DFT results

Compound & Symmetry & Functional & Shear modulus μ [GPa] & E [GPa] \\
\hline
Pd$_{5}$Tl & Pmm2 & r2SCAN & 36 & 101 \\
Hf$_{4}$N$_{3}$Sn$_{2}$ & P$\bar{6}$m2 & r2SCAN & 84 & 213 \\
Au$_{2}$Ba$_{2}$Si & Cmcm & r2SCAN & 16 & 41 \\
Bi$_{4}$Br$_{9}$Ca$_{12}$K$_{3}$Se$_{3}$ & R32 & r2SCAN & 19 & 48 \\
N$_{21}$Na$_{2}$Sb$_{6}$Sc$_{24}$ & P$\bar{3}$1m & r2SCAN & 71 & 179 \\
ISb & C2/m & r2SCAN+rVV10 & 8 & 20 \\
Gd(OH)Se & P21/m & r2SCAN & 28 & 73 \\
KNaSe$_{4}$SiZn & P4/nbm & r2SCAN+rVV10 & 19 & 48 \\
monazite-type AsBiO$_{4}$ & - & r2SCAN & 42 & 108 \\
AlKTe$_{2}$ & C2/c & r2SCAN+rVV10 & 7 & 19 \\
CKO$_{2}$Zr$_{2}$ & P$\bar{3}$m1 & r2SCAN & 93 & 228 \\
Ac$_{4}$O$_{5}$S & P$\bar{3}$m1 & r2SCAN+rVV10 & 45 & 117 \\
B$_{2}$N$_{4}$Sr$_{3}$ & P2$_{1}$2$_{1}$2$_{1}$ & r2SCAN & 32 & 83 \\
YV31C32 & Pm-3m & r2SCAN & 215 & 520 \\
AlFeV$_{10}$ & P$\bar{3}$m1 & r2SCAN & 53 & 140 \\
Mn2GeO6 & P-31m & r2SCAN & 150 & 377 \\